Calculated properties

Calculations on MgFe2Ni3Sb3 (space group Imm2) with r2SCAN yield a volume of 17.1 Å³/atom.
With r²SCAN+U, we obtain for triclinic Ti3GaO6 (space group P-1) a volume of 11.5 Å³/atom.